When monoclinic Ni₃CoFe (Cm) is calculated with WC (remark: doubtful: it includes the strain energy of another functional's geometry), the energy relative to the composition-weighted average of Fe₂Ni₃ and Co₂Ni₃ in their C2/m forms is -11.37 meV atom⁻¹.